crystal & space group & functional & spin splitting at the top of the valence band with the r2SCAN meta-GGA [meV] & r2SCAN Rashba coefficient αR at the valence band maximum [eV Å] & r2SCAN spin splitting at the conduction band minimum [meV] & CBM Rashba splitting parameter calculated with r²SCAN [eV Å] & valley splitting energy at the top of the valence band with the r2SCAN meta-GGA [meV] \\
\hline
PbBiO2I & Cmcm & r2SCAN with spin-orbit coupling & 0.000 & 0.00 & 0.000 & 0.00 & 0.000 \\